Computed values

crystal	system	method	remark	⁷¹Ga NMR quadrupolar coupling parameter C_Q [MHz]
a-InGaZnO$_4$ at a low density of 5.53 g/cm³	Ga atom (bonded to 4 O; 3.33 Å from the defect) at interstitial H (charge -1; as H on metal; nearest metals Ga at 1.5 Å, Ga at 2.5 Å, Zn at 2.8 Å, Ga at 3.3 Å and Ga at 3.4 Å)	LAK on r2SCAN geometries	such values missed their lab check; a learned potential made the glass; usually not the lowest form at this charge; includes a lasting rearrangement of the glass	14.7